Calculated properties

When ZnBe2Te3 (Cc) is calculated with r2SCAN+rVV10, the ΔHf is -0.48 eV per atom. When Mg19C3N7S2I (P6_3/mmc) is calculated with r2SCAN, the ΔHf is -0.68 eV per atom. We ran r2SCAN+U on LuCr2Mo5O12 (R3) and found that its decomposition energy ΔEd (compound minus competing phases) is 35 meV/atom. When YVI5 (P-3) is calculated with r2SCAN+U+rVV10, the ρ_calc is 4.89 g/cm³ and the decomposition energy ΔEd (compound minus competing phases) is 8 meV/atom. We ran Boltzmann equation in PET-MAD, on a structure that the potential relaxed and DFT didn't on FeBeSi (Pnma) (temperature: 300) and found that its relative weight of the Wigner coherence term in κ_lat at room temperature (BTE with an ML interatomic potential) is 2.00 %, its relative weight of the four-phonon channel in the scattering of phonons that carry heat, from MLIP-based Boltzmann transport at room temperature is 4.0 %, its MLIP-BTE mean free path Λ50 at 50% thermal conductivity accumulation at room temperature is 30.2 nm, its aa component of the lattice thermal conductivity tensor at room temperature (phonon Boltzmann equation, ML interatomic potential) is 23.32 W/(m K), its κL along b at room temperature (BTE, MLIP) is 27.56 W/(m K) and its c-axis lattice thermal conductivity at room temperature from the Boltzmann transport equation with a machine-learned potential is 28.65 W/(m K). We ran r2SCAN on Na2BeO2 (I-42d) and found that its magnetic moment per atom is 0.00 μB per atom. When Sc3TiPd4Sb4 (P-43m) (double counting: fixed, bands: r2scan, kelvin: 600) is calculated with r2SCAN+DMFT at 600 K with a fixed double counting, paramagnetic, the paramagnetic DMFT band gap is 0.0 eV, the DFT+DMFT mass enhancement factor is 1.34, the γ_DMFT per f.u. is 19.8 mJ/(mol K²), the largest screened local moment along one axis from paramagnetic DMFT is 0.68 Bohr magnetons and the largest unscreened (instantaneous) local moment along one axis within DMFT is 1.66 Bohr magnetons. When Mn2F5 (C2/m) is calculated with r2SCAN+U, the shear modulus G is 24 GPa and the Young's modulus is 66 GPa. When TaFeSn4 (P4/nbm) is calculated with r2SCAN, the shear modulus G is 33 GPa and the Young's modulus is 87 GPa. We ran r2SCAN on Ca3Ag4Si3 (Cmcm) and found that its ρ_calc is 5.16 g/cm³, its decomposition energy ΔEd (compound minus competing phases) is 31 meV/atom, its E_coh is 3.55 eV per atom and its D(EF) is 0.27 per eV per atom. We ran r2SCAN+rVV10 on Zn2Sc2S5 (P2_1/c) and found that its ΔHf is -1.57 eV per atom. When SrCaLu2O5 (Pbam) is calculated with r2SCAN, the ΔHf is -3.50 eV per atom.